We ran r2SCAN on a Zn atom (bonded to 4 O; 3.72 Å from the defect) at an O vacancy (charge +2; the missing O was bonded to 4 In; nearest metals In at 1.7 Å, In at 2.1 Å, In at 2.3 Å, In at 2.5 Å and Zn at 3.2 Å) in a-In–Ga–Zn–O with cation ratio In:Ga:Zn = 5:1:6 (remark: such values missed their lab check; a learned potential made the glass; includes a lasting rearrangement of the glass) and found that its ⁶⁷Zn NQCC (C_Q) is 23.4 MHz and its asymmetry parameter of the nuclear quadrupole interaction is 0.69.
When Lu₂Ni₂In [P4/mbm] (relaxed using the r2SCAN functional) is calculated with r2SCAN + Boltzmann transport with a constant relaxation time (remark: this method missed its lab check on Hall coefficients for a constant mean free path), the ordinary Hall coefficient for B ∥ a and ω_cτ ≪ 1 at 295 K (R_H < 0 for electrons) is -1.39 ×10⁻¹⁰ m³/C, the ordinary weak-field Hall coefficient at 295 K with the field along the c axis (negative for electron-like carriers) is -2.37 ×10⁻¹⁰ m³/C and the ordinary Hall effect (OHE) coefficient averaged over orientations at 295 K (weak field, negative for electrons) is -1.72 ×10⁻¹⁰ m³/C.
We ran ωB97M-V without VV10//ωB97X-D3(BJ) on gaseous SiEt(OMe)2 (name: ethyldimethoxosilicon) (remark: not checked against measurements) and found that its orientationally averaged static electronic polarizability is 13.5 Å3.
When L21 ScAu₂In is calculated with RPBE + Boltzmann transport with electron-phonon scattering (remark: the same calculation in r2SCAN missed its lab check on Hall coefficients for a constant mean free path; the phonons aren't converged), the 295 K ordinary Hall coeff. (low field, − for electrons, + for holes) is 0.527 ×10⁻¹⁰ m³/C and the μ_Hall (T = 295 K, e-ph scattering only) is 2.5 cm²/Vs.
When the gas-phase ion-pair formation e⁻ + Ni(acac) → Ni⁺ + acac⁻ + e⁻ (acac: acetylacetonato) is calculated with ωB97M-V//ωB97X-D3(BJ) (remark: not checked against measurements), the thermochemical threshold E_th(0 K) is 8.83 eV.
When atomic O adsorbed on hydroxylated monoclinic ZrO2(001), with 7.5 bridging OH per nm² (coverage 0.93 per nm²) is calculated with rev-vdW-DF2//r2SCAN+rVV10 (remark: not checked against measurements; a bond of the surface opens), the adsorption energy E_ads (negative = exothermic) is -2.63 eV and the E_ad referenced to 0.5 O₂ is 0.45 eV.
We ran rev-vdW-DF2 on Al(CH₃CH(CH₂)CH₃)2 adsorbed on Al/Rh-terminated RhAl(110) and found that its nearest surface Rh distance from adsorbate Al is 2.45 angstrom, its intramolecular Al–C bond length of the adsorbed species is 2.00 angstrom, its r(C–C) within the adsorbate is 1.53 angstrom and its intramolecular C–H bond length of the adsorbed species is 1.15 angstrom.
We ran HSE06 + Boltzmann transport with a constant mean free path on ZrIr [Cmcm] (r²SCAN geometry, a < c < b setting) (remark: not checked against measurements) and found that its three-axis average of the transverse orbital MR at a field-mean free path product of 100 T nm is 1.5 %, its three-axis average of the transverse orbital MR at a field-mean free path product of 1000 T nm is 49 %, its orbital Δρ_∥/ρ_0 averaged over three axes at Bℓ = 100 T·nm is 0.48 % and its orbital Δρ_∥/ρ_0 averaged over three axes at Bℓ = 1000 T·nm is 7.2 %.
We ran HSE06 on r2SCAN geometries on SiGe (F-43m) with Tl replacing 3.12% of the Si atoms (7.3×10²⁰ cm⁻³) (ordered alloy, periodic dopants in charge state q = 0, undoped lattice parameters from r2SCAN, w/o SOC) (remark: not checked against measurements) and found that its shift of the lowest VBM sublevel (doped − undoped) is -0.717 eV, its spectral weight (SW) of the lowest of the levels split from the top of the valence band is 15 %, its doping-induced shift of the second-lowest sublevel of the split valence band edge is 0.233 eV and its spectral weight of the second-lowest sublevel of the split valence band edge is 83 %.
We ran r2SCAN on a Ga atom (bonded to 4 O; 3.80 Å from the defect) at an O vacancy holding two H (charge 0; as two H on metals; the missing O was bonded to 2 Ga and 1 Zn; nearest metals Ga at 1.8 Å, Zn at 1.9 Å, Ga at 2.2 Å, Zn at 3.2 Å and Ga at 3.2 Å) in amorphous gallium-zinc oxide (1:1 Ga:Zn) (remark: not checked against measurements; a learned potential made the glass; with the core hole its sign may differ) and found that its initial-state gallium 1s core-electron binding energy minus its mean value in the film without defects is 0.04 eV and its Ga 1s binding energy shift in the initial-state approximation, relative to the same atom without the defect is -0.04 eV.
When wurtzite AlN co-doped with Ca (8.33% of cation sites) and Si (8.33% of cation sites) ((0001) film with ε_xx = ε_yy = -2% in the film plane, one Al₄₀Ca₄Si₄N₄₈ SQS supercell, all dipoles reversed together via the layered hexagonal structure) is calculated with r2SCAN+rVV10, the volume per cation at the transition state is 19.16 Å3, the c/a ratio in the transition-state geometry is 1.518 and the theoretical E_g (at the transition state) is 3.59 eV.
We ran r2SCAN on a Zn atom (bonded to 4 O; 3.72 Å from the defect) at an O vacancy (charge 0; the missing O was bonded to 1 Ga and 2 Zn; nearest metals Ga at 1.6 Å, Zn at 1.7 Å, Zn at 2.1 Å, Zn at 2.9 Å and Ga at 3.0 Å) in low-density a-InGaZnO₄ (ρ = 5.24 g/cm³) (remark: such values missed their lab check; a learned potential made the glass; includes a lasting rearrangement of the glass) and found that its ⁶⁷Zn NQCC (C_Q) is 24.1 MHz and its asymmetry parameter of the nuclear quadrupole interaction is 0.58.
We ran HSE06-D3(BJ)//r2SCAN+rVV10 on the reaction Zr* + 4 F* + 2 pyridine(g) → ZrF4(py)2(g) (py = pyridine) at the added Zr atom (originally bonded to 6 F) on β-ZrF₄(100) with one extra ZrF₄ unit (periodic surface cell, 1.54 nm² in area) (remark: not checked against measurements) and found that its ΔE_overall per atom removed is -0.38 eV.
When vanadium on Mo's site beside O on S's site in free-standing monolayer 2H-MoS2 is calculated with HSE06 (remark: such sites, shapes and spins missed their lab check), the shortest O–V interatomic distance at charge -1 is 1.97 angstrom and the Q_B(O) at q = -1 is -1.10 e.
We ran PBE0-D3(BJ) on gaseous SnCl3(NHtBu) and found that its shortest center-to-ligand Sn-Cl distance is 2.307 angstrom, its upper end of the range of central Sn to ligand Cl distances is 2.319 angstrom, its d_Sn-N (central atom-ligand bond) is 1.991 angstrom, its intrinsic atomic orbital (IAO) charge of the central Sn atom is 1.34 e and its Bader charge of the central Sn atom is 2.08 e.
We ran ωB97M-V//r2SCAN+rVV10 on the reaction O-H* + Hf(MeCp)2Me(OMe) → O-Hf(MeCp)2Me* + MeOH (Hf(MeCp)2Me(OMe) = methoxo(methyl)bis(methylcyclopentadienyl)hafnium) at a full inhibitor layer of trimethoxy(propyl)silane (bound by Si(nPr)(OMe)3 + H* → SiC5H13O2* + CH4O; 2.8 per nm²), less one molecule per cell, on amorphous SiO₂ surface with an OH density of 4.1 nm⁻² (1.45 nm² of surface per supercell) (remark: not checked against measurements; a spectator ligand has slipped on or left its metal; one patch of a glass that a learned potential made; the slab has a lower form) and found that its energy change of reaction from isolated reactants to adsorbed products is -0.41 eV.
We ran rev-vdW-DF2//PBE0-D3(BJ) on the gas-phase reaction Ru(cod)(CO)3 → Ru(cod)(CO)2 + CO (cod: 1,5-cyclooctadiene) (remark: the same calculation in ωB97M-V missed its lab check) and found that its Δ_rH(298 K) is 143.8 kJ/mol.
When gaseous RhCp(C2Me2)⁺ (doublet, cation of: (2-butyne)(cyclopentadienyl)rhodium) is calculated with ωB97X-D3(BJ), the ZPE correction is 4.666 eV.
We ran transition-state theory on HSE06-D3(BJ)//r2SCAN+rVV10 on the reaction Ru(EtCp)2 → C14H17Ru* + H* (by C-H scission, and then H2O leaves to the gas; Ru(EtCp)2 = bis(ethylcyclopentadienyl)ruthenium) at a full inhibitor layer of bis(dimethylamino)dimethylsilane (bound by SiMe2(NMe2)2 + H* → SiC4H12N* + C2H7N; 1.4 per nm²) on Cu₂O(100) surface bearing 5.6 bridging OH groups per nm², representing the native oxide of copper (1.43 nm² supercell, gas pressure 10 Pa) (remark: not checked against measurements; with estimated vibrations) and found that its log10(r_net / s⁻¹) per site at 150 °C, competing reactions neglected is -11.7, its log10(r_net / s⁻¹) per site at 250 °C, competing reactions neglected is -9.0 and its log10(r_net / s⁻¹) per site at 350 °C, competing reactions neglected is -7.3.
We ran ωB97M-V//ωB97X-D3(BJ) on the gas-phase dissociation SiHMe2Cl⁺ → SiHMeCl + CH3⁺ (remark: not checked against measurements) and found that its ΔE_diss(0 K) is 3.65 eV.
When CF3COOH adsorbed on bare (111) face of copper (0.88 nm² of surface per supercell) is calculated with r2SCAN+rVV10, the minimum O(molecule)–Cu(surface) distance is 2.14 angstrom, the maximum relative elongation of the molecule's O–H bonds on adsorption is 3 % and the net QTAIM (Bader) charge of the adsorbed species is -0.07 e.
When the reaction Ir(acac)(CO)2* + H* → Ir(CO)2* + Hacac* on Ir(111) (Hacac: acetylacetone (enol), acac: acetylacetonate) is calculated with RPBE//rev-vdW-DF2 (remark: this method puts whole depositions too far uphill), the reaction energy with each species adsorbed separately is 0.63 eV.
When a full inhibitor layer of trimethoxy(phenyl)silane (bound by SiPh(OMe)3 → SiC9H13O3* + ½ H2) on bare (110) face of molybdenum (1.3 molecules per nm² in a 1.54 nm² surface cell) is calculated with r2SCAN+rVV10, the mean d(Si-Mo) of the bonds to the surface is 3.16 angstrom, the mean d(C-Mo) of the bonds to the surface is 2.44 angstrom, the mean d(O-Mo) of the bonds to the surface is 2.30 angstrom, the average total Bader charge of the largest chemisorbed fragment of a molecule is -1.91 e and the change in the cell's dipole moment from the uninhibited surface (positive if its positive end points outward) is 1.49 e Å.
When gaseous W(PH3)⁻ (quartet, rearranged, anion of: (phosphine)tungsten) is calculated with ωB97X-D3(BJ), the distance between W and P is 2.377 angstrom.